Calculated properties

rhombohedral LiZr2(AsO4)3(10-14) surface (space group R-3c) (top layer O, then ZrO, from the bulk band edges) was studied in r2SCAN, where its electron affinity equals 2.57 eV.
The (110) surface of MgCd3Te4 (space group I-42m) (ending in Cd2Te2 over MgCdTe2, from the bulk band edges) was studied in HSE06, where its electron affinity equals 3.96 eV.
Within HSE06, triclinic Rb2Ni(H2P2O7)2·2H2O(100) surface (space group P-1) (top layer O, then H, from the bulk band edges) is found to have an electron affinity of 1.12 eV.
monoclinic Bi2Si2O7(110) surface (space group C2/m) (top layer O, then O and Bi, from the bulk band edges) was studied in HSE06, where its electron affinity equals 3.53 eV.
The (100) face of monoclinic AgTiO(AsO4) (space group C2/c) (top layer O, then O and AgTiOAs, from the bulk band edges) was studied in HSE06, where its electron affinity equals 4.35 eV.
Within r2SCAN+U, the (100) surface of CaCrP2O7 (space group P-1) (ending in O over O, O and Ca, from the bulk band edges) is found to have an electron affinity of 2.83 eV.
Within HSE06, triclinic CaSn2F6(011) surface (space group P-1) (top layer SnF, then F, F and CaF, from the bulk band edges) is found to have an electron affinity of 2.57 eV.
Within HSE06, orthorhombic Sr2MgN2(101) surface (space group Ibam) (top layer Sr, then N, from the bulk band edges) is found to have an electron affinity of 0.59 eV.
monoclinic CsI4(001) surface (space group P21/c) (top layer CsI, then I, from the bulk band edges) was studied in r2SCAN+rVV10, where its electron affinity equals 3.60 eV.
orthorhombic SrTi2O5(001) surface (space group Cmcm) (top layer half a layer of SrO, then O, from the bulk band edges) was studied in r2SCAN, where its electron affinity equals 2.17 eV.
Within r2SCAN, the (10-10) surface of CaIr2P2 (space group P3221) (ending in half a plane of P over Ca, from the bulk band edges) is found to have an electron affinity of 3.16 eV.
Within HSE06, the (101) surface of BaAg2O2 (space group I41/amd) (ending in half a plane of Ag over BaO, from the bulk band edges) is found to have an electron affinity of 1.41 eV.
Within HSE06, the (100) face of Sr-hardystonite (Sr2ZnSi2O7) (top layer O, then Sr, from the bulk band edges) is found to have an electron affinity of 2.06 eV.
Within r2SCAN+rVV10, orthorhombic HgCdS2(100) surface (space group Pmn21) (top layer HgCdS2, then HgCdS2, from the bulk band edges) is found to have an electron affinity of 5.16 eV.
monoclinic HfSe3(10-1) surface (space group P21/m) (top layer Se, then 2 Se, from the bulk band edges) was studied in HSE06, where its electron affinity equals 4.58 eV.
Within HSE06, triclinic Ba2BiO4(001) surface (space group P1) (top layer O, then O, 2 Ba and 2 O, from the bulk band edges) is found to have an electron affinity of 2.01 eV.
stannite Cu2ZnGeS4(101) surface (space group I-42m) (top layer half a layer of Zn, then S, from the bulk band edges) was studied in r2SCAN, where its electron affinity equals 4.25 eV.
trigonal GeAs4Se7(0001) surface (space group P-3m1) (top layer Se, then As, Se and Ge, from the bulk band edges) was studied in HSE06, where its electron affinity equals 4.53 eV.
hexagonal VS(21-30) surface (space group P63/mmc) (top layer S, then 2 V, S and S, from the bulk band edges) was studied in HSE06, where its electron affinity equals 2.74 eV.
monoclinic AgS2O6F2(100) surface (space group P21/c) (top layer O, then SOF, from the bulk band edges) was studied in r2SCAN, where its electron affinity equals 7.87 eV.
Within HSE06, tetragonal MgHgSi2As4(110) surface (space group I-4) (top layer As, then HgSi, from the bulk band edges) is found to have an electron affinity of 4.07 eV.
Within HSE06, orthorhombic PN2H(001) surface (space group P212121) (top layer H, then N and P, from the bulk band edges) is found to have an electron affinity of 1.60 eV.
orthorhombic Sr3BCNCl2(100) surface (space group Pnma) (top layer Cl, then Cl, from the bulk band edges) was studied in r2SCAN, where its electron affinity equals 2.37 eV.
Within r2SCAN+rVV10, the (10-12) surface of SrMg2Sb2 (space group P-3m1) (ending in half a plane of Sr over Mg, from the bulk band edges) is found to have an electron affinity of 2.25 eV.
monoclinic Sn4Se3S(10-1) surface (space group Pm) (top layer Se, then Sn, from the bulk band edges) was studied in r2SCAN+rVV10, where its electron affinity equals 4.89 eV.
tetragonal Al2BiSb(101) surface (space group I-42d) (top layer half a layer of Al, then Bi, from the bulk band edges) was studied in HSE06, where its electron affinity equals 3.69 eV.
Within HSE06, rhombohedral Ag3NSeO3(0001) surface (space group R3c) (top layer half a layer of Ag, then 3 O, from the bulk band edges) is found to have an electron affinity of 4.51 eV.
Within r2SCAN+U, the (0001) surface of BaCo2(PO4)2 (space group R-3) (ending in Co over 3 O, from the bulk band edges) is found to have an electron affinity of 3.72 eV.
Within HSE06, rhombohedral Na4CdP2(10-11) surface (space group R-3m) (top layer Na, then Na and P, from the bulk band edges) is found to have an electron affinity of 1.65 eV.
Within r2SCAN, orthorhombic BaCaSn(101) surface (space group Pnma) (top layer BaSn, then Ba, from the bulk band edges) is found to have an electron affinity of 2.19 eV.
Within r2SCAN+rVV10, tetragonal Ag2AlAsSe4(110) surface (space group I-4) (top layer Se, then AgAs, from the bulk band edges) is found to have an electron affinity of 4.31 eV.
monoclinic Ca2ScTaN4(111) surface (space group P2/m) (top layer 2 N, then Ca2ScTa, from the bulk band edges) was studied in r2SCAN, where its electron affinity equals 3.01 eV.